First-principles data

With PBEsol, we obtain for Al3AsSb2 in P3m1 (under 0.5 GPa) a mean atomic volume of 26.8 Å³/atom. Calculations on AgNi2S4V in P-42m ([110] axis strained uniaxially by -1.2%) with r2SCAN yield a mean atomic volume of 20.6 Å³/atom. With PBEsol, we obtain for ZnTl2Se4 in P-42m a mean atomic volume of 27.5 Å³/atom. With r2SCAN, we obtain for AlNbTiW in I4/mmm a mean atomic volume of 16.5 Å³/atom.